DFT results

At the r2SCAN with spin–orbit coupling level, AgLaSe₂ in Pm, monoclinic shows a valence spin splitting of 0.00 meV, a conduction spin splitting of 0.00 meV and a conduction spin splitting coefficient α of 0.14 eV Å.
At the r2SCAN with spin–orbit coupling level, OsFeTe₄ in P2/m, monoclinic shows a valence spin splitting of 0.00 meV, a valence spin splitting coefficient α of 0.00 eV Å, a conduction spin splitting of 0.00 meV and a conduction spin splitting coefficient α of 0.00 eV Å.
According to r2SCAN with spin–orbit coupling, huntite-type YAl₃B₄O₁₂ has a valence spin splitting of 0.00 meV and a conduction spin splitting of 0.00 meV.
At the r2SCAN with spin–orbit coupling level, LiTlPbF4 in P21/m shows a valence spin splitting of 0.00 meV, a valence spin splitting coefficient α of 0.00 eV Å, a conduction spin splitting of 0.00 meV and a conduction spin splitting coefficient α of 0.00 eV Å.
At the r2SCAN with spin–orbit coupling level, Pb7Bi4Se13 in C2/m shows a valence spin splitting of 0.00 meV, a valence spin splitting coefficient α of 0.00 eV Å, a conduction spin splitting of 0.00 meV and a conduction spin splitting coefficient α of 0.00 eV Å.
According to r2SCAN with spin–orbit coupling, Rh2UO6 in P42/mnm has a valence spin splitting of 0.00 meV, a valence spin splitting coefficient α of 0.00 eV Å, a conduction spin splitting of 0.00 meV and a conduction spin splitting coefficient α of 0.00 eV Å.
According to r2SCAN with spin–orbit coupling, C₁₁H₁₁BF₂O₃S in P1̄, triclinic has a valence spin splitting of 0.00 meV, a valence spin splitting coefficient α of 0.00 eV Å, a conduction spin splitting of 0.00 meV and a conduction spin splitting coefficient α of 0.00 eV Å.
According to r2SCAN with spin–orbit coupling, SrLa2Sc2O7 in I4/mmm has a valence spin splitting of 0.00 meV, a valence spin splitting coefficient α of 0.00 eV Å, a conduction spin splitting of 0.00 meV and a conduction spin splitting coefficient α of 0.00 eV Å.
At the r2SCAN with spin–orbit coupling level, RbCs₃Te₂O₈ in P3̄m1, trigonal shows a valence spin splitting of 0.00 meV, a valence spin splitting coefficient α of 0.00 eV Å, a conduction spin splitting of 0.00 meV and a conduction spin splitting coefficient α of 0.00 eV Å.
According to r2SCAN with spin–orbit coupling, Hf₁₅CaO₃₁ in P1, triclinic has a valence spin splitting of 0.00 meV and a conduction spin splitting of 0.00 meV.
At the r2SCAN with spin–orbit coupling level, Ac3O4I in P4/mmm shows a valence spin splitting of 0.00 meV, a valence spin splitting coefficient α of 0.00 eV Å, a conduction spin splitting of 0.00 meV and a conduction spin splitting coefficient α of 0.00 eV Å.
According to r2SCAN with spin–orbit coupling, BaS₆ in Pbca, orthorhombic has a valence spin splitting of 0.00 meV, a valence spin splitting coefficient α of 0.00 eV Å, a conduction spin splitting of 0.00 meV and a conduction spin splitting coefficient α of 0.00 eV Å.
According to r2SCAN with spin–orbit coupling, NpTl₅O₆ in C2/m, monoclinic has a valence spin splitting of 0.00 meV, a valence spin splitting coefficient α of 0.00 eV Å, a conduction spin splitting of 0.00 meV and a conduction spin splitting coefficient α of 0.00 eV Å.
At the r2SCAN with spin–orbit coupling level, CsGeBr2F in Cm shows a valence spin splitting of 6 meV, a valence spin splitting coefficient α of 0.29 eV Å, a conduction spin splitting of 16 meV and a conduction spin splitting coefficient α of 0.49 eV Å.
At the r2SCAN with spin–orbit coupling level, PaRbAs₂ in R3̄m, rhombohedral shows a valence spin splitting of 0.00 meV, a valence spin splitting coefficient α of 0.00 eV Å, a conduction spin splitting of 0.00 meV and a conduction spin splitting coefficient α of 0.00 eV Å.
At the r2SCAN with spin–orbit coupling level, Sr₃Ge₂P₄ in P2₁/c, monoclinic shows a valence spin splitting of 0.00 meV, a valence spin splitting coefficient α of 0.00 eV Å, a conduction spin splitting of 0.00 meV and a conduction spin splitting coefficient α of 0.00 eV Å.